DFT results

formula	system	functional	remark	phonon thermal conductivity kph at 300 K for a Casimir length of 20 nm [W/(m·K)]	phonon thermal conductivity kph at 300 K for a Casimir length of 100 nm [W/(m·K)]	phonon thermal conductivity kph at 300 K for a Casimir length of 1000 nm [W/(m·K)]
β-silicon carbide	In at the Si position, charge -1, defect conc. 1E20 cm-3, w/o free-carrier scattering	PBEsol (partly with r²SCAN force constants) + T-matrix and Boltzmann transport	the same calculation in r2SCAN missed its lab check on dopants that give free carriers; the defect's scattering is probably a little low; may not be converged in the phonon mesh; from a small supercell, whose images affect the defect strongly	30.3	67.1	106